DFT results

formula  space group  case  theory  result
Ti4ZrN4  I4/m  -3% biaxial strain in the (001) plane  DFT-HSE06  volume 10.5 Å³ per atom
BaS3  Aea2  -  DFT-PBEsol  formation enthalpy -1.12 eV atom⁻¹
SiGeO4  P1  +1% biaxial strain in the (100) plane, other dimensions held  r2SCANh  calculated direct gap E_g,dir 6.149 eV
PdCu4  I4/m  ε_[001] = +1.5%, uniaxial  MACE-MPA-0 (machine-learned potential)  lowest q = 0 optical phonon frequency ν_opt (minus sign if imaginary) 130.2 cm⁻¹